Simulation summary

* LaPtGa2Al4 (P4/mmm): r2SCAN meta-GGA (remark: metallic, and in good metals electrons carry most of the heat) bulk over shear modulus 1.60, longitudinal sound speed 5.39 km/s, transverse sound speed 3.15 km/s, mean sound speed 3.49 km/s, Debye temperature 391 K, minimum lattice thermal conductivity 0.92 W/(m K)
* TaVTe3 (C2/m): r2SCAN+rVV10 bulk over shear modulus 1.79, longitudinal sound speed 2.74 km/s, transverse sound speed 1.55 km/s, mean sound speed 1.72 km/s, Debye temperature 173 K, minimum lattice thermal conductivity 0.37 W/(m K)
* La2RhBi4 (P-4m2): r2SCAN+rVV10 (remark: metallic, and in good metals electrons carry most of the heat) bulk over shear modulus 3.01, longitudinal sound speed 3.02 km/s, transverse sound speed 1.45 km/s, mean sound speed 1.63 km/s, Debye temperature 156 K, minimum lattice thermal conductivity 0.34 W/(m K)
* Sc2PdSi3 (Fmmm): r2SCAN meta-GGA (remark: metallic, and in good metals electrons carry most of the heat) bulk over shear modulus 1.86, longitudinal sound speed 6.60 km/s, transverse sound speed 3.70 km/s, mean sound speed 4.11 km/s, Debye temperature 474 K, minimum lattice thermal conductivity 1.2 W/(m K)
* Zr6PdZn (I4/mmm): r2SCAN meta-GGA (remark: metallic, and in good metals electrons carry most of the heat) bulk over shear modulus 2.46, longitudinal sound speed 4.84 km/s, transverse sound speed 2.49 km/s, mean sound speed 2.78 km/s, Debye temperature 301 K, minimum lattice thermal conductivity 0.72 W/(m K)
* Y3CrB7 (Cmcm): r2SCAN meta-GGA (remark: metallic, and in good metals electrons carry most of the heat) bulk over shear modulus 1.09, longitudinal sound speed 8.47 km/s, transverse sound speed 5.44 km/s, mean sound speed 5.97 km/s, Debye temperature 785 K, minimum lattice thermal conductivity 2.1 W/(m K)
* La5Pt2In (I4/mcm): r2SCAN meta-GGA (remark: metallic, and in good metals electrons carry most of the heat) bulk over shear modulus 3.85, longitudinal sound speed 2.81 km/s, transverse sound speed 1.24 km/s, mean sound speed 1.40 km/s, Debye temperature 134 K, minimum lattice thermal conductivity 0.30 W/(m K)
* La3Zn4Sn2 (C2/m): r2SCAN meta-GGA (remark: metallic, and in good metals electrons carry most of the heat) bulk over shear modulus 1.65, longitudinal sound speed 4.11 km/s, transverse sound speed 2.38 km/s, mean sound speed 2.64 km/s, Debye temperature 268 K, minimum lattice thermal conductivity 0.57 W/(m K)
* SrLaBi2S6 (P2_1/c): r2SCAN+rVV10 bulk over shear modulus 2.05, longitudinal sound speed 3.96 km/s, transverse sound speed 2.15 km/s, mean sound speed 2.40 km/s, Debye temperature 245 K, minimum lattice thermal conductivity 0.54 W/(m K)
* Sn2(BF4)F3 (Pnma): r2SCAN+rVV10 bulk over shear modulus 3.42, longitudinal sound speed 2.63 km/s, transverse sound speed 1.21 km/s, mean sound speed 1.36 km/s, Debye temperature 163 K, minimum lattice thermal conductivity 0.46 W/(m K)
* CaLaFeMoO6 (Pc): r2SCAN+U bulk over shear modulus 2.34, longitudinal sound speed 6.95 km/s, transverse sound speed 3.62 km/s, mean sound speed 4.05 km/s, Debye temperature 525 K, minimum lattice thermal conductivity 1.5 W/(m K)
* Cu2ZnSiTe2S2 (C2): r2SCAN meta-GGA bulk over shear modulus 2.16, longitudinal sound speed 4.68 km/s, transverse sound speed 2.50 km/s, mean sound speed 2.79 km/s, Debye temperature 298 K, minimum lattice thermal conductivity 0.69 W/(m K)
* Ag6ZnSb (P4/mmm): r2SCAN meta-GGA (remark: metallic, and in good metals electrons carry most of the heat) bulk over shear modulus 5.24, longitudinal sound speed 3.48 km/s, transverse sound speed 1.36 km/s, mean sound speed 1.54 km/s, Debye temperature 175 K, minimum lattice thermal conductivity 0.50 W/(m K)
* NbMn4P2 (P42/mnm): r2SCAN meta-GGA (remark: metallic, and in good metals electrons carry most of the heat) bulk over shear modulus 1.67, longitudinal sound speed 6.21 km/s, transverse sound speed 3.59 km/s, mean sound speed 3.98 km/s, Debye temperature 512 K, minimum lattice thermal conductivity 1.4 W/(m K)
* Y6AlS5 (C2/m): r2SCAN meta-GGA (remark: metallic, and in good metals electrons carry most of the heat) bulk over shear modulus 1.58, longitudinal sound speed 5.88 km/s, transverse sound speed 3.44 km/s, mean sound speed 3.82 km/s, Debye temperature 404 K, minimum lattice thermal conductivity 0.90 W/(m K)
* K2CoF4 (C2/m): r2SCAN+U bulk over shear modulus 2.21, longitudinal sound speed 5.10 km/s, transverse sound speed 2.71 km/s, mean sound speed 3.03 km/s, Debye temperature 362 K, minimum lattice thermal conductivity 0.95 W/(m K)
* Ba2TaO5 (Pnma): r2SCAN meta-GGA bulk over shear modulus 1.96, longitudinal sound speed 4.47 km/s, transverse sound speed 2.46 km/s, mean sound speed 2.74 km/s, Debye temperature 324 K, minimum lattice thermal conductivity 0.82 W/(m K)
* sodium phosphite (P2_1/c): r2SCAN meta-GGA bulk over shear modulus 1.67, longitudinal sound speed 5.13 km/s, transverse sound speed 2.96 km/s, mean sound speed 3.29 km/s, Debye temperature 428 K, minimum lattice thermal conductivity 1.2 W/(m K)
* LaYPd4Ga2 (P-6m2): r2SCAN meta-GGA (remark: metallic, and in good metals electrons carry most of the heat) bulk over shear modulus 3.03, longitudinal sound speed 4.20 km/s, transverse sound speed 2.01 km/s, mean sound speed 2.26 km/s, Debye temperature 250 K, minimum lattice thermal conductivity 0.63 W/(m K)
* SrCaY2S4 (P2/m): r2SCAN meta-GGA (remark: metallic, and in good metals electrons carry most of the heat) bulk over shear modulus 1.53, longitudinal sound speed 6.02 km/s, transverse sound speed 3.56 km/s, mean sound speed 3.94 km/s, Debye temperature 413 K, minimum lattice thermal conductivity 0.91 W/(m K)
* Sc2RhPdGa4 (Amm2): r2SCAN meta-GGA (remark: metallic, and in good metals electrons carry most of the heat) bulk over shear modulus 2.59, longitudinal sound speed 5.06 km/s, transverse sound speed 2.56 km/s, mean sound speed 2.87 km/s, Debye temperature 334 K, minimum lattice thermal conductivity 0.87 W/(m K)
* MoRh6Ir2 (C2/m): r2SCAN meta-GGA (remark: metallic, and in good metals electrons carry most of the heat) bulk over shear modulus 1.74, longitudinal sound speed 6.09 km/s, transverse sound speed 3.47 km/s, mean sound speed 3.86 km/s, Debye temperature 477 K, minimum lattice thermal conductivity 1.2 W/(m K)
* Sc4RhAgGa2 (R-3m): r2SCAN meta-GGA (remark: metallic, and in good metals electrons carry most of the heat) bulk over shear modulus 2.82, longitudinal sound speed 4.98 km/s, transverse sound speed 2.44 km/s, mean sound speed 2.75 km/s, Debye temperature 309 K, minimum lattice thermal conductivity 0.78 W/(m K)
* protactinium (Fm-3m): r2SCAN meta-GGA (remark: metallic, and in good metals electrons carry most of the heat) bulk over shear modulus 2.90, longitudinal sound speed 3.07 km/s, transverse sound speed 1.49 km/s, mean sound speed 1.67 km/s, Debye temperature 170 K, minimum lattice thermal conductivity 0.39 W/(m K); vs experiment: Pa (I4/mmm): Debye temperature 185 K (calorimetric, limit T to 0 K)